DFT results

[MACE-MPA-0 (machine-learned potential)] ScZrNi2 (P4/mmm): bulk modulus K = 110 GPa
[PET-OMAD-S (machine-learned potential)] ordered In2S2Te0.5Se0.5 (Imm2): bulk modulus K = 18 GPa
[MACE-MPA-0 (machine-learned potential)] Al2SSe2 (I41md): bulk modulus K = 26 GPa
[DFT (PBEsol)] Na2MgH4 (I4/mmm): bulk modulus K = 32 GPa